Computed values

With r2SCAN, we obtain for BaCa2MoN4 (Pbca, orthorhombic) a magnitude of the Mo quadrupole coupling constant of 1.50 MHz and a frequency of the uppermost Mo NQR line of 0.438 MHz. With r²SCAN+rVV10, we obtain for NaTlCl4 (I41/a) a formation energy of -1.3 eV/atom. Calculations on MnSnF4 (I41md) with r²SCAN+U yield a Néel temperature of 28 K, a mean-field critical temperature of 44 K, a Curie–Weiss θ of -46 K, a spin-wave bandwidth of 4.6 meV, a maximum magnon velocity v_max of 1.8 km s⁻¹ and a slowest magnon speed of 1.2 km s⁻¹. With r2SCAN, we obtain for Rh3Bi2As2 (P21/c, monoclinic) a worst-axis ρ0λ of 28.8 ×10⁻¹⁶ Ω m². Calculations on BaAgS5 (C2/c) with r²SCAN+rVV10 yield an interband contribution to ε2 at 0.5 eV of 12, an interband contribution to ε2 at 0.75 eV of 9.6, an interband contribution to ε2 at 1 eV of 4.8, an interband contribution to ε2 at 1.25 eV of 2.4, an interband contribution to ε2 at 1.5 eV of 3.4 and an interband contribution to ε2 at 2 eV of 1.5. Calculations on AgMgI3 (P-31m, trigonal) with r²SCAN+rVV10 yield an Ag 4d orbital occupancy per atom of 9.9, a DOS-weighted average of E − E_VBM over occupied Ag 4d states of -2.82 eV, an I 5p orbital occupancy per atom of 5.6 and a DOS-weighted average of E − E_VBM over occupied I 5p states of -1.79 eV. With r2SCAN, we obtain for HfW2Mn9 (R-3m, rhombohedral) a ⟨q_Bader⟩(Hf) of 1.51 e, a ⟨q_Bader⟩(W) of 0.00 e and a ⟨q_Bader⟩(Mn) of -0.17 e. Calculations on RbBeH3 (P21/c) with r2SCAN yield a hole effective mass along c of 0.82 m_e, a b-axis hole effective mass of 1.6 m_e and a mh* normal to the bc plane of 3.2 m_e.